Simulation summary

formula; space group; case; theory; result
orthorhombic Sr4MoVO8; Cmmm; neutral Sr monovacancy (v_Sr) (site 1 of 2), 28-atom cell; HSE06 hybrid DFT; "near-Fermi-level density of states (DOS, window half-width ≈ 0.4 eV) 0.016 states/eV per atom; net magnetic moment of the simulation cell (spin only) 4 μ_B; maximum site-projected spin moment 0.995 μ_B"
orthorhombic Cu5Au3In; Imm2; -; HISS; volume per atom 15 Å3/atom